DFT results

diamond-cubic germanium in Fd3̄m, cubic, vacancy paired with the fluorine interstitial, at the measured lattice, charge -2, spin 1/2, about C1 symmetry, nucleus: Ge with 4 Ge at 2.46 to 2.49 Å, 4.26 Å from the atom with the most spin by hybrid DFT (HSE06) (remark: probably depends on the cell's size; sensitive to the k-mesh; the isotropic part lacks core polarization) -> isotropic ⁷³Ge hyperfine constant -11.6 MHz, ⁷³Ge axial hyperfine parameter b (defined by A∥ = a + 2b) -1.97 MHz
zinc-blende Si₀.₅Ge₀.₅, vacancy on the silicon sublattice paired with the hydrogen interstitial, an ordered alloy, charge -2, spin 1/2, about Cs symmetry, nucleus: Ge with 4 Si at 2.41 to 2.43 Å, 4.17 Å from the atom with the most spin, mean of 2 alike by DD-PBE0 on HSE06 geometries (remark: the isotropic part lacks core polarization) -> isotropic ⁷³Ge hyperfine constant -9.24 MHz, ⁷³Ge axial hyperfine parameter b (defined by A∥ = a + 2b) -1.65 MHz
rutile germanium(IV) oxide, vacancy on the germanium sublattice, charge -3, spin 1/2, about C1 symmetry, nucleus: Ge with 6 O at 1.86 to 1.92 Å, 1.92 Å from the atom with the most spin by DD-PBE0 on HSE06 geometries (remark: the isotropic part lacks core polarization) -> isotropic ⁷³Ge hyperfine constant 10.7 MHz, ⁷³Ge axial hyperfine parameter b (defined by A∥ = a + 2b) 0.27 MHz
diamond cubic elemental silicon, germanium substitutional paired with the nitrogen interstitial, charge 0, spin 1/2, about Cs symmetry, nucleus: Ge with 4 Si at 2.41 to 2.49 Å, part of the defect, 3.98 Å from the atom with the most spin by DD-PBE0 on HSE06 geometries (remark: the isotropic part lacks core polarization) -> isotropic ⁷³Ge hyperfine constant 0.06 MHz, ⁷³Ge axial hyperfine parameter b (defined by A∥ = a + 2b) 0.02 MHz
sinoite (disilicon dinitride oxide), germanium substitutional on silicon, charge -1, spin 1/2, about C1 symmetry, nucleus: Ge with 1 O at 1.89 Å and 3 N at 1.89 to 1.95 Å, part of the defect and with the most spin by PBEsol on HSE06 geometries (remark: this charge is never the stable one; the isotropic part lacks core polarization) -> isotropic ⁷³Ge hyperfine constant -737 MHz, ⁷³Ge axial hyperfine parameter b (defined by A∥ = a + 2b) -8.69 MHz
low quartz (silicon(IV) oxide), germanium substitutional on silicon paired with the hydrogen interstitial, charge 0, spin 1/2, about C1 symmetry, nucleus: Ge with 3 O at 1.74 to 1.80 Å, part of the defect and with the most spin by PBEsol on HSE06 geometries (remark: this charge is never the stable one; the isotropic part lacks core polarization) -> isotropic ⁷³Ge hyperfine constant -692 MHz, ⁷³Ge axial hyperfine parameter b (defined by A∥ = a + 2b) -18.5 MHz
2H-aluminium nitride, germanium substitutional on nitrogen, charge +2, spin 3/2, about C3v symmetry, nucleus: Ge with 4 Al at 2.40 to 2.44 Å, part of the defect and with the most spin by hybrid DFT (HSE06) (remark: the isotropic part lacks core polarization) -> isotropic ⁷³Ge hyperfine constant 5.13 MHz, ⁷³Ge axial hyperfine parameter b (defined by A∥ = a + 2b) 0.32 MHz